## monoclinic In₂ZnAg₄(001) surface (C2/m), 14.6 Å slab
HSE06 results
remark: doubtful: it includes the strain energy of another functional's geometry
specific surface energy: 0.55 J/m2

## monoclinic Ti₃Zr₂Si₄(010) surface (P2₁/c), 6.8 Å slab
HSE06 results
workfunction: 3.15 eV

## gamma′-AlNi₃, substitutional germanium on the nickel site (GeNi), 1 out of 24
PBEsol results
substitution energy: -0.73 eV

## trigonal InIrGd (P31m), substitutional nickel on the iridium site (NiIr) (next to 6 Gd and 3 In), 1 out of 9
HSE06 results
DOS within ~0.4 eV of EF: 0.528 states/eV per atom
spin polarization near the Fermi level: 10.76 %
total magnetization of the cell: 64.81 Bohr magnetons
maximum local spin moment: 7.136 Bohr magnetons